formula	space group	functional	remark	E_f [eV per atom]
trigonal rhenium ditelluride	P3̄m1	DFT (LDA)	doubtful: it includes the strain energy of another functional's geometry	0.33
rhombohedral ordered ScP₀.₈Sb₀.₂	R3̄m	DFT (PBEsol)	-	-1.43
trigonal In₅GaP₃Sb₃	P3m1	DFT (r2SCAN)	-	-0.22
LaBiAl2O6	P-3m1	DFT (r2SCAN)	-	-2.74
orthorhombic Ti₅V	Amm2	DFT (PBEsol)	-	0.06
NbAlF3	Pm-3m	DFT (PBEsol)	-	-1.46
trigonal Ti₆Al₂O	P3̄m1	DFT (LDA)	-	-0.97
orthorhombic Hf₃NiN	Cmcm	hybrid DFT (HSE06)	-	-1.03
Rh2VAl	Fm-3m	DFT (LDA)	-	-0.62
Ba8InN4	R-3m	DFT (PBEsol)	-	-0.48
monoclinic LuHfZr₂N₄	P2/m	hybrid DFT (HSE06)	-	-1.84
Y2Ag2HfZrS8	C2/m	SCAN+rVV10	-	-1.71